{"compound": "amorphous InGaZnO4 (cooled at 3 K/ps)", "system": "Zn atom (bonded to 4 O; to 5 O without the defect; 2.51 Å from the defect) at an O vacancy (charge +2; the missing O was bonded to 2 In, 1 Ga and 1 Zn; nearest metals In at 2.4 Å, In at 2.5 Å, Zn at 2.5 Å, Ga at 2.9 Å and Ga at 3.4 Å)", "method": "LAK on r2SCAN geometries", "remark": "such values missed their lab check; a learned potential made the glass", "QCC C_Q for Zn-67 [MHz]": 31.5}